{"formula": "ZrCl4 on F-functionalized α-cristobalite SiO2(101) (4.9 F per nm²)", "case": "intact molecule, surface coverage 0.61 nm^-2", "xc": "r²SCAN+rVV10", "surface deformation energy [eV]": 0.04, "energy cost of distorting the adsorbate from its free geometry to its adsorbed geometry [eV]": 0.12, "E_int between the deformed adsorbate and surface [eV]": -0.64, "nonlocal dispersion contribution to the adsorption energy [eV]": -0.28, "zero-point energy change upon adsorption (ΔZPE) [eV]": 0.01, "maximum adsorbate vibrational wavenumber (harmonic approximation) [cm-1]": 416}